Mg_6 cluster adsorbed on Pt(111), energetically preferred 3D or upright adsorption geometry
functional: r2SCAN+rVV10
remark: the program warned about an electronic state
shortest Mg-Mg distance within the cluster: 2.99 Å
shortest distance to a surface Pt atom: 2.53 Å
net Bader charge on the cluster: 5.73 e
net Hirshfeld spin moment on the cluster: 0.0 μB
adhesion energy against the free cluster frozen in this shape (positive if bound): 15.11 eV

adsorbed 5-atom Mg cluster on hydroxylated monoclinic-phase HfO2(-111) carrying 2.3 terminal and 2.3 bridging OH per nm², energetically preferred 3D or upright adsorption geometry
functional: r2SCAN+rVV10
shortest Mg-Mg distance within the cluster: 2.87 Å
shortest distance to a surface O atom: 1.97 Å
net Hirshfeld spin moment on the cluster: 0.9 μB
adhesion energy against the free cluster frozen in this shape (positive if bound): 4.72 eV

5-atom Mg cluster on the bare GaAs(110) surface, energetically preferred flat adsorption geometry
functional: r2SCAN+rVV10
remark: the flat form isn't level
shortest Mg-Mg distance within the cluster: 3.27 Å
shortest distance to a surface Ga atom: 2.65 Å
net Bader charge on the cluster: 6.13 e
net Hirshfeld spin moment on the cluster: 0.0 μB
adhesion energy against the free cluster frozen in this shape (positive if bound): 7.47 eV